DFT results

[r²SCAN] AlTi2C in P63/mmc, MAX phase, [1-100] shear in the (0001) plane with the other five stress components relaxed: strain normal to the shear plane at 1.4% shear strain = 0.0 %, strain normal to the shear plane at 3.5% shear strain = 0.1 %, strain normal to the shear plane at 7% shear strain = 0.5 %, strain normal to the shear plane at 8.8% shear strain = 0.7 %, strain normal to the shear plane at 10.5% shear strain = 0.9 %, strain normal to the shear plane at 11.5% shear strain = 1.1 %
[r²SCAN] Pd in Fm-3m, pure shear stress on the (111) plane in the [-1-12] direction (remark: a lower, probably false magnetic state was set aside): strain normal to the shear plane at 1.4% shear strain = 0.0 %, strain normal to the shear plane at 3.5% shear strain = 0.1 %, strain normal to the shear plane at 7% shear strain = 0.5 %
[r²SCAN] Rh2Si in Pnma, Co2Si-type structure, axes b < a < c, in shear on (010) along [100], other stresses relaxed: strain normal to the shear plane at 1.4% shear strain = 0.0 %, strain normal to the shear plane at 3.5% shear strain = 0.2 %, strain normal to the shear plane at 7% shear strain = 0.9 %, strain normal to the shear plane at 10.5% shear strain = 2.1 %, strain normal to the shear plane at 12.2% shear strain = 2.8 %, strain normal to the shear plane at 14% shear strain = 3.7 %
[r²SCAN] Al3Nb in I4/mmm, D0₂₂, shear (110)/[1-10], all other stress components relaxed (remark: past the first instability in r2SCAN): strain normal to the shear plane at 19.2% shear strain = -0.4 %, strain normal to the shear plane at 20.2% shear strain = -0.4 %, strain normal to the shear plane at 21% shear strain = -0.5 %, strain normal to the shear plane at 21.9% shear strain = -0.5 %, strain normal to the shear plane at 22.8% shear strain = -0.7 %, strain normal to the shear plane at 24.5% shear strain = -1.0 %